Simulation summary

a Pd4S(101) slab (P-421c, #114) (terminated by half a layer of Pd over Pd) was studied in r2SCAN, where its work function φ equals 4.6 eV.
a Sc4Zn2InGa(10-11) slab (R-3m, #166) (terminated by In over Sc) was studied in r2SCAN, where its work function φ equals 3.9 eV.
Within r2SCAN, a shandite Rh3Sn2S2(10-11) slab (terminated by half a layer of RhSn over S) is found to have a work function φ of 4.7 eV.
a TaCo3(10-11) slab (R-3m, #166) (terminated by half a layer of Co over 2 Co and Co) was studied in r2SCAN, where its work function φ equals 4.6 eV.
Within r2SCAN, an Y2RuIrGa(011) slab (Imm2, #44) (terminated by Ga over Ru) is found to have a work function φ of 4.2 eV.
Within r2SCAN, the (10-12) surface of MgIr2 (P63/mmc) (ending in Mg over 2 Ir, Mg and Ir) is found to have a work function φ of 4.5 eV.
a HoIn3(100) slab (Pm-3m, #221) (terminated by HoIn over 2 In) was studied in r2SCAN, where its work function φ equals 3.5 eV.
a Ni19Ge12(110) slab (C2, #5) (terminated by Ni5Ge3 over NiGe) was studied in r2SCAN, where its work function φ equals 4.9 eV.